orthorhombic BiGe2Te4 in Cmcm; r²SCAN+rVV10; Im ε_inter at ħω = 0.5 eV 38; Im ε_inter at ħω = 0.75 eV 34; Im ε_inter at ħω = 1 eV 41; Im ε_inter at ħω = 1.25 eV 42; Im ε_inter at ħω = 1.5 eV 48; Im ε_inter at ħω = 2 eV 37
hexagonal Hf-Ni-Rh-Ga compound Hf3Ni2RhGa3 in P-62m; DFT (r2SCAN); Im ε_inter at ħω = 3 eV 18; Im ε_inter at ħω = 5 eV 11
monoclinic ordered MgTa0.5Nb0.5N2 in P2/m; DFT (r2SCAN); Im ε_inter at ħω = 3 eV 7.4; Im ε_inter at ħω = 5 eV 3.2
tetragonal RuBiAsO in P4/nmm; DFT (r2SCAN); Im ε_inter at ħω = 3 eV 9.4; Im ε_inter at ħω = 5 eV 14